Task: estimate the r²SCAN result for MnRhIrAl (space group F-43m).
Answer: unscreened free-carrier plasma energy ħω_p 4.36 eV, lowest plasmon energy 19.81 eV, percentage of solar radiation absorbed by an opaque slab 46 %, T_vis of a 10 nm film 22 % and average interband ε₂ between 800 and 2500 nm 25

Task: estimate the r²SCAN result for orthorhombic Hf3PtC (space group Cmcm).
Answer: CIE L* 77, CIE 1976 a* coordinate 1, b* 6 and CIE 1976 a,b chroma 6